Computed values

At the rVV10 level, C4H8N10O8 in P-1, no. 2 (+1.6% biaxial strain in (010), no Poisson relaxation) (remark: doubtful) shows a hole mass (harmonic mean over directions) of 6.151 m_e.
According to DFT (PBEsol), YSc2Al2N5 in R3m has an energy of formation of -1.63 eV per atom.
At the rVV10 level, C10H8Cl2F2N2Pt in P-1, no. 2 (pressure: 0.5 GPa) (remark: without LO-TO splitting) shows a top optical phonon of 3162 cm⁻¹.
At the HSE06 hybrid DFT level, Na2MnI6 in Fm-3m, no. 225 (remark: doubtful: it includes the strain energy of another functional's geometry) shows an energy of formation of -0.78 eV per atom.